With DFT-PBEsol, we obtain for the (110) surface of La5Ga2 [Ibam] (14.0 Å film) an electronic DOS in a window of about ±0.2 eV centered on the Fermi energy of 1.211 states/eV per atom.
Calculations on the (010) surface of Cu2CdSiS3Se [Cm] (7.7 Å film) with HISS yield a calculated Eg (direct) of 3.165 eV.
Calculations on neutral lanthanum on the magnesium site in LaMg2Si2 [I4/mmm, No. 139] (25-atom cell) with LAK yield an electronic DOS in a window of about ±0.4 eV centered on the Fermi energy of 0.409 states/eV per atom.
Calculations on the V2Se3 (010) surface [P21/m, No. 11] (9.8 Å film) with DFT-PBEsol yield a surface formation energy of 0.91 J/m².
With DFT (r2SCAN), we obtain for a tantalum-for-hafnium substitution in CrHfSi [Pnma, No. 62] (1 in 8) an electronic DOS in a window of about ±0.4 eV centered on the Fermi energy of 0.615 states/eV per atom.
With optB88-vdW, we obtain for a slab cut parallel to the (110) plane of Pd4Nb5As4 (about 7 Å thick, with Pt for the outermost Pd) an E_vac − EF of 4.76 eV.
With DFT (r2SCAN), we obtain for a selenium-for-molybdenum substitution in cubic perovskite MoBaO3 [Pm-3m, No. 221] (1 in 8) an electronic DOS in a window of about ±0.4 eV centered on the Fermi energy of 0.365 states/eV per atom.
Calculations on Pd substituting for Ti in A15 Ti3Ir [Pm-3n] (1 in 24) with hybrid DFT (HSE06) yield a substitution energy of -0.92 eV.
With hybrid DFT (HSE06), we obtain for La2Pd2Au3 [C2/m] a calculated band gap Eg of 0.00 eV.
With DFT (r2SCAN), we obtain for the UPS (100) surface [P4/nmm, No. 129] (11.1 Å film) a net magnetic moment μ of 0.75 μB/atom.
Calculations on CoFe3Mo [P1, No. 1] with DFT (r2SCAN) (remark: doubtful) yield a bulk elastic modulus of 199 GPa.
Calculations on the AlRu3Ta2 (101) surface [P4/mmm, No. 123] (11.8 Å film) with DFT (r2SCAN) yield an average nearest-neighbor distance ⟨dNN⟩ of 2.574 angstrom, a slab thickness d between the centres of the outermost atoms of 10.71 angstrom and a separation of the closest pair of atoms of 2.432 angstrom.